Simulation summary

HSE06 run on Mo2Ru2CN in Pm, neutral antisite N on the Ru sublattice (N_Ru) (next to 2 C and 1 N), 36-atom supercell finished: D(E) averaged from about 0.4 eV below to about 0.4 eV above EF = 0.405 states/eV per atom
LDA run on Zr4PN2 in Cmcm, C substituting for N (C_N), on 1 of 8 sublattice sites (remark: doubtful: it includes the strain energy of another functional's geometry) finished: substitution energy = 2.41 eV
r2SCAN run on Ba2AgO3 in Immm, Na substituting for Ag, 1 in 5 finished: substitution energy = -1.36 eV
PBEsol run on TaNi2Al5 in I4/mmm, (100) surface, 3.9 Å film finished: D(E) averaged from about 0.2 eV below to about 0.2 eV above EF = 0.540 states/eV per atom
r2SCAN run on ordered Al0.5Ga0.5N in P3m1, (11-20) facet, slab thickness = 4.7 Å finished: average nearest-neighbor distance ⟨dNN⟩ = 1.842 Å, height difference between the highest and lowest nuclei in the film = 3.268 Å, shortest interatomic distance = 1.779 Å
PBEsol run on Ir-Rh-Co-Al compound IrRhCoAl3 in Pmm2, neutral vacant Ir site (Va_Ir) (next to 8 Al, 2 Co and 4 Ir), 48-atom supercell (remark: doubtful) finished: total magnetic moment per cell = 0.000 μ_B
LDA run on lead cadmium tin sulfide Pb6CdSnS8 in P2/m, neutral vacant S site (Va_S) (next to 2 Cd and 4 Pb), 32-atom supercell, referenced to the pure elements finished: formation enthalpy = 2.50 eV
SOGGA run on Sr4SbAsBr2 in I-4m2 (remark: doubtful) finished: static dielectric constant = 14.4
r2SCAN run on zirconium cobalt nickel silicide Zr2CoNi3Si4 in P-4m2, neutral vacant Ni site (Va_Ni) (4-fold site), 40-atom supercell, referenced to the pure elements (remark: doubtful) finished: formation enthalpy = 2.15 eV
PBEsol run on ThSi2-type uranium disilicide, (1 0 0) facet, slab thickness = 3.8 Å finished: D(E) averaged from about 0.2 eV below to about 0.2 eV above EF = 3.031 states/eV per atom
PBEsol run on platinum boride Pt3B in P6322, S substituting for B (S_B), on 1 of 6 sublattice sites (remark: doubtful) finished: substitution energy = 1.83 eV
r²SCAN+D3(BJ)-ATM+SOC run on Ti-Nb-In compound Ti2NbIn in P4/mmm, neutral antisite In on the Nb sublattice (In_Nb), 32-atom supercell, referenced to the pure elements finished: formation enthalpy = -0.31 eV
HSE06 run on Cd2ZnSSe2 in Pm, Br substituting for Se (Br_Se) (site 3 of 4), on 1 of 8 sublattice sites finished: substitution energy = 1.18 eV
LAK run on beta′-Mg9Si5, Mo substituting for Mg (Mo_Mg) (11-fold site), on 1 of 18 sublattice sites (remark: doubtful: it includes the strain energy of another functional's geometry) finished: substitution energy = 1.51 eV
rVV10 run on ordered WSe1.5Te0.5 in P2/m finished: mean atomic volume = 22.7 Å³/atom
GW (G0W0@HSE06) run on stannite copper zinc germanium sulfide finished: calculated largest spacing between adjacent energy levels near the Fermi level = 1.623 eV, calculated energy gap between occupied and unoccupied states = 1.623 eV; vs experiment: band gap = 2.25 eV (stannite, 300 K, direct)
PET-OMAD-S (machine-learned potential) run on SrCa3Cd4P6 in Cm finished: bulk modulus = 56 GPa
HSE06 run on L21 TiPd2In, Au substituting for Pd (Au_Pd), on 1 of 16 sublattice sites finished: D(E) averaged from about 0.4 eV below to about 0.4 eV above EF = 0.575 states/eV per atom
PBEsol run on ilmenite-type zinc metatitanate, Bi substituting for Zn (Bi_Zn), on 1 of 8 sublattice sites finished: total magnetic moment per cell = 1 μ_B, largest single-site spin moment (m_max) = 0.158 μ_B
PET-OMat-S (machine-learned potential) run on Mn3ReO6 in P21/c, (010) surface, 10.5 Å film (remark: not the ground state) finished: surface energy per unit area = 0.70 J/m2
r²SCAN+SOC run on GeSi3C3Sn in Amm2, (0 1 0) facet, slab thickness = 10.3 Å finished: workfunction = 4.92 eV
r²SCAN+SOC run on Hf3S2Se3Te in Cm, sheet, 2 layers finished: E_vac − E_CBM = 4.87 eV
MS1 run on magnesium lead selenide MgPbSe2 in C2/m, (1 0 0) facet, slab thickness = 4.0 Å finished: E_vac − E_VBM = 4.83 eV
r2SCAN run on iron iridium boride FeIrB in Fdd2, neutral interstitial C (C_i), 24-atom supercell finished: D(E) averaged from about 0.4 eV below to about 0.4 eV above EF = 0.458 states/eV per atom, spin polarization around the Fermi energy = -42.31 %, total magnetic moment per cell = 21.14 μ_B, largest single-site spin moment (m_max) = 2.931 μ_B
HSE06 run on Ca3MnN3 in Cmcm finished: calculated largest spacing between adjacent energy levels near the Fermi level = 1.524 eV, calculated energy gap between occupied and unoccupied states = 1.524 eV, largest single-site spin moment (m_max) = 1.857 μ_B
PBEsol run on calcium palladium zinc silicide Ca2PdZn4Si3 in P-4m2, Sr substituting for Ca (Sr_Ca), on 1 of 8 sublattice sites finished: substitution energy = 0.10 eV
r2SCAN run on Ti-Nb compound TiNb in P4/nmm, (0 0 1) facet, slab thickness = 12.9 Å finished: average nearest-neighbor distance ⟨dNN⟩ = 2.795 Å, height difference between the highest and lowest nuclei in the film = 11.20 Å, shortest interatomic distance = 2.769 Å
HSE06 run on thallium copper tin selenide Tl2Cu2SnSe4 in Fmm2 finished: calculated largest spacing between adjacent energy levels near the Fermi level = 0.871 eV, calculated energy gap between occupied and unoccupied states = 0.871 eV
r²SCAN-L run on titanium niobium nitride Ti3NbN4 in Pm-3m, vanadium substituting for Nb, on 1 of 4 sublattice sites finished: D(E) averaged from about 0.4 eV below to about 0.4 eV above EF = 0.491 states/eV per atom
PBEsol run on Hf-Fe-Rh-Al compound HfFeRhAl, (110)-oriented film, about 9 Å thick, with indium in place of the outermost aluminum finished: workfunction = 4.34 eV
rev-vdW-DF2 run on Nb5BGe3 in P63/mcm, Sb substituting for Ge (Sb_Ge), dopant: Sb, 16.7% finished: D(E) averaged from about 0.4 eV below to about 0.4 eV above EF = 0.538 states/eV per atom
HSE06 run on titanium tungsten aluminum carbide Ti2W2AlC3 in P-6m2 finished: E_f = -0.42 eV atom⁻¹